DFT results

1. amorphous 1:2:1 indium-gallium-zinc oxide, In atom (bonded to 6 O; 3.65 Å from the defect) at an O vacancy holding one H (charge -1; as H on metal; the missing O was bonded to 1 In and 2 Ga; nearest metals In at 1.6 Å, Ga at 1.7 Å, Ga at 2.0 Å, Zn at 3.4 Å and In at 3.8 Å): HSE06 on r²SCAN geometries (remark: such values missed their lab check, which had only other elements; a learned potential made the glass; metals trap two of the electrons, and in HSE06 such forms are almost never as stable as charge +1) ¹¹⁵In quadrupolar coupling constant C_Q 210 MHz
2. Si in place of one Cu atom 1.8 Å below the Cu(100) surface: RPBE on rescaled rev-vdW-DF2 geometries (remark: the same calculation in rev-vdW-DF2 missed its lab check on pure metals) ΔE_sub (Si from Si(s), Cu to Cu(s)) -0.14 eV, E_segr from a like site at 5.4 Å depth to this site (negative if exothermic) 0.10 eV
3. amorphous HfO2 with 6.7 OH per 100 Å² of surface, HfCl4 adsorbed on a full inhibitor layer of benzenethiol (bound by PhSH + OH* → C6H5S* + H2O; 4.2 per nm²), 1.19 nm² cell: transition-state theory on ωB97M-V//r²SCAN+rVV10 (remark: not checked against measurements; one patch of a glass that a learned potential made; with estimated vibrations) lg(k_des/s⁻¹), molecular desorption, T = 150 °C 9.4, lg(k_des/s⁻¹), molecular desorption, T = 250 °C 11.1, lg(k_des/s⁻¹), molecular desorption, T = 350 °C 12.3
4. amorphous InGaZnO4 with 6.9 OH per nm², reaction O-W(NtBu)2(NMe2)* + H2O → O-W(NtBu)2(OH)* + HNMe2 (co-reactant's ligand exchange; following O-H* + W(NtBu)2(NMe2)2 → O-W(NtBu)2(NMe2)* + HNMe2; the grafted W is bonded to one O and one OH of the surface), 1.16 nm² cell: RPBE//r²SCAN+rVV10 (remark: not checked against measurements; one patch of a glass that a learned potential made) E_ads before reaction (negative = bound) -0.30 eV, ΔE_rxn from the separated reactants to the separated products -0.38 eV, reaction energy at the most stable site found, from separated reactants to separated products -0.90 eV, reaction energy from separated reactants to adsorbed products, before desorption 0.15 eV, energy cost of desorbing the gaseous product from the surface -0.53 eV
5. amorphous In-Ga-Zn oxide (In:Ga:Zn = 1:1:2), O atom (bonded to 1 Ga and 3 Zn at 1.86 to 2.09 Å), defect-free, quenched sample 6: HSE06 on r²SCAN geometries (remark: such values missed their lab check; a learned potential made the glass) ¹⁷O QCC (C_Q) -1.70 MHz
6. YAG (Y3Al5O12), substitutional Sb impurity at the Al site (Sb_Al), on the 16a site with 6 O neighbours at a mean 1.92 Å: HSE06 minimum Sb–O interatomic distance in charge state +2 1.96 Å, displacement of Sb from the lattice site in charge state +2 0.00 Å
7. surface reaction CHC_ads → C2_ads + H_ads on RhAl(110), Al/Rh termination: optB88-vdW//rev-vdW-DF2 (remark: the same calculation in rev-vdW-DF2 missed its lab check) energy barrier for the surface reaction from the adsorbed initial state 1.26 eV
8. reaction Ti(cyclo[CCHCHCHCHCH])* → Ti* + cyclo[CCHCHCHCHCH]* on Si-terminated C54-TiSi2(111): optB88-vdW//rev-vdW-DF2 (remark: the same calculation in rev-vdW-DF2 missed its lab check; only an estimate, as no saddle converged) energy barrier for the surface reaction from the adsorbed initial state 0.96 eV
9. gas-phase reaction GeMe3(NEt2) → GeMe3(NHEt) + C2H4: ωB97M(2)//PBE0-D3(BJ) (remark: not checked against measurements) reaction enthalpy change, ΔH_rxn (298 K) 74.5 kJ/mol
10. Ru (No. 225), zinc replacing ruthenium at the intrinsic stacking fault on the (111) plane: r²SCAN (VASP) (remark: not checked against measurements; the reference site may not be converged) segregation energy at the site closest to the fault plane (negative = bound) 0.367 eV, segregation energy at the lowest-energy site near the fault (negative = bound) -0.084 eV
11. reaction AsCl2(NCO)⁺(g) → AsCl(NCO)⁺(g) + Cl(g): ωB97M-V//ωB97X-D3(BJ) (remark: not checked against measurements) dissociation energy (T = 0 K) 1.26 eV
12. amorphous In-Zn oxide (In:Zn = 1:3), O atom (of a hydroxyl; neighbours Zn at 2.02 Å (which has 4 O), In at 2.23 Å (6 O), In at 2.50 Å (6 O); H at 0.993 Å; 0.99 Å from the defect) at interstitial H (charge +1; as a hydroxyl; nearest metals Zn at 2.1 Å, Zn at 2.4 Å, In at 2.6 Å, In at 2.7 Å and Zn at 2.7 Å): LAK on r²SCAN geometries (remark: such values missed their lab check; a learned potential made the glass; includes a lasting rearrangement of the glass) ¹⁷O QCC (C_Q) -4.21 MHz, EFG asymmetry parameter η 0.61
13. the gas-phase dissociative electron attachment e⁻ + SnMe(NMe2) → Sn(NMe2) + CH3⁻: CCSD(T)//ωB97X-D3(BJ) (remark: not checked against measurements) thermochemical threshold at 0 K 2.41 eV
14. gas-phase reaction SnMe3(OCH2CF3) → SnMe3 + OCH2CF3: a collision-limit estimate on PBE0-D3(BJ) (remark: not checked against measurements) upper bound on log10(k∞/s⁻¹) at 200 °C -18.6, upper bound on log10(k∞/s⁻¹) at 300 °C -11.9, upper bound on log10(k∞/s⁻¹) at 400 °C -7.2
15. interstitial Sr solute atom in organically modified silicate glass (SiCOH) with two methyl groups to every three Si, charge 0, mean over cells' lowest sites: r²SCAN (remark: this method missed its lab check; the glass is a bond-switching model) distance from Sr to its nearest neighbor 2.32 Å
16. the aqueous half-reaction [MoOF3(OH)2]²⁻ + H⁺ + e⁻ ⇌ [MoF3(OH)3]²⁻: ωB97M-V/C-PCM//B3LYP-D4 with no outer waters (remark: the same calculation in ωB97M-V/SMD missed its lab check; a species may have a lower form) standard reduction potential vs. SHE -0.33 V
17. amorphous 5:1:6 indium-gallium-zinc oxide, hydroxyl's O at interstitial H (charge +1): r²SCAN with half a core hole (remark: such values missed their lab check; a learned potential made the glass; some sites include a lasting rearrangement of the glass) ⟨ΔE_centroid⟩ (O K-edge XAS, same atom with defect minus without, mean over 16 sites) 1.44 eV, lowest value over 16 sites of the oxygen K-edge X-ray absorption centroid shift, referenced to the same atom without the defect 1.08 eV, shift of the intensity-weighted mean energy of the oxygen K-edge absorption from the same atom's defect-free value, maximum over 16 sites 2.04 eV, standard deviation (1σ) of the O K-edge absorption centroid shift over 16 sites 0.28 eV, first-moment (centroid) shift ΔE of the O K-edge absorption versus the same atom in the defect-free host, mean for the 8 sites coordinated to 2 In and 1 Zn 1.43 eV, first-moment (centroid) shift ΔE of the O K-edge absorption versus the same atom in the defect-free host, mean for the 5 sites coordinated to 1 In and 2 Zn 1.41 eV
18. the gas-phase dissociative ionization e⁻ + YH → Y⁺ + H + 2 e⁻: PBE0-D3(BJ)//ωB97X-D3(BJ) (remark: not checked against measurements; a ground state's spin is unsure) thermochemical threshold at 0 K 8.88 eV
19. zinc-blende InAs (F-43m), Sc on In's site, neutral: HSE06 (partly with r²SCAN force constants) + T-matrix and Boltzmann transport (remark: the same calculation in r2SCAN missed its lab check) critical defect density nc for a 10% loss of lattice thermal conductivity (LTC) at 300 K 1.3e+19 per cm³, critical defect density nc for a 50% loss of lattice thermal conductivity (LTC) at 300 K 2e+20 per cm³
20. product complex of the gas-phase ligand exchange Sc(MeCp)3 + AlH3 → ScH(MeCp)2 + AlH2(MeCp), singlet: ωB97X-D3(BJ) separation of the aluminum and carbon atoms between which the reaction forms a bond 2.06 Å, bond order (Mayer) of the Al–C bond formed on going from reactants to products 1.45
21. rock-salt HfC (Fm-3m), r2SCAN structure: LAK Sharvin conductance per unit area through the (001) plane 0.246 ×10¹⁵ S/m², Sharvin conductance per unit area through the (110) plane 0.262 ×10¹⁵ S/m², Sharvin conductance per unit area through the (111) plane 0.275 ×10¹⁵ S/m²
22. clean Pt(111), butylphosphonic acid adsorbed, 1.07 nm² cell, gas at 10 Pa: transition-state theory on rev-vdW-DF2//r²SCAN+rVV10 (remark: this method missed its lab check on desorption; its electronic state is in doubt) log10(equilibrium coverage) of the molecularly adsorbed species at 250 °C, as a fraction of sites and with reactions neglected -2.8
23. electron-induced dipolar dissociation of gaseous BClBr2 into Cl⁻ and BBr2⁺: r²SCAN-D4//ωB97X-D3(BJ) (remark: not checked against measurements) thermochemical threshold at 0 K 8.57 eV
24. Hf in place of Zr at the 180° domain wall on (100) in polar orthorhombic (Pca21) Hf0.5Zr0.5O2, with the tetragonal pattern kept and the polar layers in register, cations ordered in planes that alternate along c, charge 0, defect at (0.5, 0, 0.5) of the non-polar parent's cell, one defect per 51 Å² of wall: HSE06 on r²SCAN+rVV10 geometries (remark: not checked against measurements) abs(ΔE) between the two domains 0.002 eV